Crystal & System & Method & Remark & Result \\
\hline
bare ZrN(100) surface & ordered monolayer of the phosphonic acid C12H27O3P (R-PO(OH)2 → RPO3H* + ½ H2, R = dodecyl), 3.82 molecules per square nanometre, with 2 in the computational cell & BEEF-vdW on rev-vdW-DF2 geometries & this kind of calculation missed its lab check; such changes were mostly too negative & work-function modification Δϕ due to the coating 0.32 eV \\
monoclinic hafnium oxide & (Si$_{\mathrm{Hf}}$–Nb$_{\mathrm{Hf}}$) defect complex, charge -1, spin 1, about C1 symmetry, nucleus: O with 3 Hf at 2.11 to 2.24 Å and 1 Nb at 2.22 Å, 2.22 Å from the atom with the most spin & hybrid DFT (HSE06) & - & ¹⁷O A$_{iso}$ 0.61 MHz; anisotropic ¹⁷O hyperfine coupling constant b (A∥ = a + 2b) 1.71 MHz; ¹⁷O quadrupole coupling constant -0.85 MHz; quadrupolar asymmetry parameter η$_{Q}$ 0.41; spin density integrated over the atom's Voronoi cell 0.066 electrons; p-projected spin magnetization within the atom's PAW sphere 0.014 electrons \\